Simulation summary

- rhombohedral Ba3PtAu2Sb3 (R32): SCAN+rVV10 ΔHf -1.14 eV per atom
- triclinic Sn2Pb3GeTe6 (P1): LDA (remark: doubtful: it includes the strain energy of another functional's geometry) ΔHf -0.27 eV per atom